- TaCrSr<sub>2</sub>O<sub>6</sub> (space group P4/mcc, tetragonal): r2SCANh (remark: not the ground state; doubtful: it includes the strain energy of another functional's geometry) ΔE relative to the I4/m configuration 35.67 meV/atom
- K2LiScBr6 (space group P4/mbm): r2SCAN+rVV10 (remark: doubtful: it includes the strain energy of another functional's geometry) ΔE relative to the I4/m configuration 53.19 meV/atom